We ran scalar-relativistic ωB97M-V on the carbon–vanadium neutral-atom pair in isolation (lowest electronic state found, head-on collision, by centre-of-mass energy) (remark: not checked against measurements) and found that its distance of closest approach (at 1000 eV) is 0.3285 Å and its distance of closest approach (at 3000 eV) is 0.201 Å.
When the sulfur–cesium neutral-atom pair in isolation (lowest electronic state found, head-on collision, by centre-of-mass energy) is calculated with scalar-relativistic ωB97M-V (remark: not checked against measurements), the distance of closest approach (at 1000 eV) is 0.586 Å and the distance of closest approach (at 3000 eV) is 0.3936 Å.
When the hydrogen–manganese neutral-atom pair in isolation (lowest electronic state found, head-on collision, by centre-of-mass energy) is calculated with scalar-relativistic ωB97M-V (remark: not checked against measurements), the distance of closest approach (at 1000 eV) is 0.1502 Å and the distance of closest approach (at 3000 eV) is 0.0733 Å.
We ran scalar-relativistic MP2 on the carbon–osmium neutral-atom pair in isolation (lowest electronic state found, head-on collision, by centre-of-mass energy) (remark: not checked against measurements; less sure, as one determinant describes the pair poorly) and found that its distance of closest approach (at 300 eV) is 0.642 Å.
When the arsenic–rhodium neutral-atom pair in isolation (lowest electronic state found, head-on collision, by centre-of-mass energy) is calculated with scalar-relativistic ωB97M-V (remark: not checked against measurements), the distance of closest approach (at 1 eV) is 1.730 Å, the distance of closest approach (at 3 eV) is 1.663 Å, the distance of closest approach (at 10 eV) is 1.525 Å, the distance of closest approach (at 30 eV) is 1.342 Å, the distance of closest approach (at 100 eV) is 1.105 Å and the distance of closest approach (at 300 eV) is 0.872 Å.
When the boron–fluorine neutral-atom pair in isolation (lowest electronic state found, head-on collision, by centre-of-mass energy) is calculated with scalar-relativistic CCSD(T) (remark: not checked against measurements), the distance of closest approach (at 1 eV) is 0.899 Å, the distance of closest approach (at 3 eV) is 0.874 Å, the distance of closest approach (at 10 eV) is 0.811 Å, the distance of closest approach (at 30 eV) is 0.706 Å, the distance of closest approach (at 100 eV) is 0.549 Å and the distance of closest approach (at 300 eV) is 0.3761 Å.
When an isolated pair of neutral Sb and Xe atoms (lowest electronic state found, head-on collision, by centre-of-mass energy) is calculated with scalar-relativistic LDA (remark: not checked against measurements), the distance of closest approach (at 1000 eV) is 0.744 Å and the distance of closest approach (at 3000 eV) is 0.534 Å.
When the aluminum–xenon neutral-atom pair in isolation (lowest electronic state found, head-on collision, by centre-of-mass energy) is calculated with scalar-relativistic Hartree-Fock (remark: not checked against measurements), the distance of closest approach (at 1 eV) is 2.663 Å, the distance of closest approach (at 3 eV) is 2.229 Å, the distance of closest approach (at 10 eV) is 1.815 Å, the distance of closest approach (at 30 eV) is 1.469 Å, the distance of closest approach (at 100 eV) is 1.090 Å and the distance of closest approach (at 300 eV) is 0.806 Å.